Ca2Pd4Sb3Sn in P-4m2
functional: r2SCAN
per-atom electron population of the occupied Sb(5s) states: 1.6
Sb 5s-band center vs. EF (occupied states): -9.85 eV
per-atom electron population of the occupied Sb(5p) states: 3.7
Sb 5p-band center vs. EF (occupied states): -3.40 eV

InTi3Zn2 in P4/mmm
functional: r2SCAN
per-atom electron population of the occupied In(5p) states: 2.5
In 5p-band center vs. EF (occupied states): -3.37 eV

KBaGaF6 in P312
functional: r2SCAN
per-atom electron population of the occupied K(3p) states: 6.0
potassium 3p band centre (filled states only, valence band top at zero): -9.04 eV
per-atom electron population of the occupied Ba(5p) states: 5.9
barium 5p band centre (filled states only, valence band top at zero): -8.58 eV
per-atom electron population of the occupied Ga(4s) states: 0.4
gallium 4s band centre (filled states only, valence band top at zero): -4.26 eV

OPSbSc3 in P21/m
functional: r2SCAN
per-atom electron population of the occupied Sc(3d) states: 1.7
Sc 3d-band center vs. EF (occupied states): -3.30 eV
per-atom electron population of the occupied Sb(5s) states: 1.6
Sb 5s-band center vs. EF (occupied states): -9.81 eV
per-atom electron population of the occupied Sb(5p) states: 4.1
Sb 5p-band center vs. EF (occupied states): -2.82 eV